DFT results

Formula & Space group & System & lab value & Theory & Result \\
\hline
lead(II) oxide & P4$_2$/mcm, #132 & - & PbO (phase not stated): band gap = 2.8 eV & DFT-HSE06 & computed band gap 1.08 eV \\
KTa4C3N2 & R-3m & - & - & DFT-r2SCAN & mean surface energy of the equilibrium shape 0.97 J/m²; share of the equilibrium shape on its main form of face 55 %; flatness of the equilibrium shape 2.18; elongation of the equilibrium shape 1; sphericity of the equilibrium shape 0.77; formation energy of a 5 nm particle -0.691 eV per atom \\
Cs$_2$GeTeSe$_2$ & C2/m, #12 & - & - & an optimally tuned hybrid with spin-orbit coupling & computed band gap 2.34 eV \\
cadmium hydroxychloride & R$\bar{3}$m, #166 & - & - & r²SCAN+rVV10 & net magnetic moment 0.00 μB per atom \\
InMgI$_3$ & Pnma, #62 & - & - & DFT-HSE06 & computed band gap 2.63 eV \\
CaCdAsO$_5$H & P2$_1$2$_1$2$_1$, #19 & - & - & DFT-r2SCAN & shear modulus 31 GPa; Young's modulus 82 GPa \\
MgRu & P4/nmm & - & - & DFT-r2SCAN & density 6.31 g/cm³; energy above competing phases 102 meV/atom; cohesive energy 4.02 eV/atom; states at Fermi level 0.60 per eV per atom \\
Na$_2$SnS$_6$H$_6$ & R$\bar{3}$, #148 & - & - & r²SCAN+rVV10 & shear modulus 9 GPa; Young's modulus 23 GPa \\
orthorhombic WO2 & Pnma & (001) surface & - & DFT-r2SCAN & surface energy 1.74 J/m² \\
Mg10Ni3O16 & Pmmn & (110) surface, no spin & - & DFT-r2SCAN & surface energy 1.19 J/m² \\
LiSr2Si3 & Fddd & - & - & DFT-r2SCAN & net magnetic moment 0.00 μB per atom \\
Cu$_6$MnTa & Fm$\bar{3}$m, #225 & (111) face & - & DFT-r2SCAN & surface energy 1.49 J/m² \\
OsIrSbTeSeS & Pc, #7 & - & - & DFT-HSE06 & computed least direct gap 1.39 eV; computed band gap with spin-orbit coupling 0.75 eV \\
bismuth(III) oxide & P$\bar{4}$2$_1$c, #114 & - & - & an optimally tuned hybrid (PBE-based) & tuned share of exact exchange at short range 18.9 %; spread of the Wannier function that it's tuned on 1.23 Å² \\
calcium fluorosilicate & Pn$\bar{3}$, #201 & - & - & DFT-r2SCAN & volume 14.3 Å³ per atom \\
Ga$_{33}$Co$_{34}$Lu$_3$ & P4/m, #83 & - & - & DFT-r2SCAN & formation energy -0.17 eV per atom \\
Rb2GdScO4 & P2/m & - & - & r²SCAN+rVV10 & largest atomic moment 6.85 μB; magnetisation 0.00 T; lead of parallel spins over the best other order -2 meV per magnetic atom \\
CuAc$_2$O$_4$ & Pbcm, #57 & - & - & DFT-r2SCAN & formation energy -2.81 eV per atom \\
NaTaSe2 & P63/mmc & - & - & DFT-r2SCAN & computed least direct gap 1.38 eV \\
Mo$_{36}$Se$_{43}$ & P3, #143 & - & - & DFT-r2SCAN & computed band gap 0.00 eV \\
W$_{12}$Y$_5$NaO$_{32}$ & P2/m, #10 & (001) face & - & DFT-r2SCAN & ionization potential 3.40 eV \\
Mg2Mo2C & P-3m1 & - & - & r²SCAN-L & computed band gap 0.00 eV \\
RuB2 & P63/mmc & (10-10) surface, slab: large & - & learned potential, on a structure that it relaxed and DFT didn't & adsorption energy of H2O by a learned potential, on a structure that it relaxed and DFT didn't -0.81 eV; adsorption energy of NH3 by a learned potential, on a structure that it relaxed and DFT didn't -1.76 eV; adsorption energy of H2O less that of NH3 by a learned potential, on a structure that it relaxed and DFT didn't 0.95 eV \\
CaSnSe2 & I41/amd & - & - & r²SCAN+rVV10 & volume 26.5 Å³ per atom \\